compound; symmetry; method; excess enthalpy over a mechanical mixture of I-42m Hf3TiO8 and I-42m Zr3TiO8 [meV/atom]
Hf2ZrTiO8; I-4; PET-MAD-S 1.6+D3(BJ) (machine-learned potential); -0.640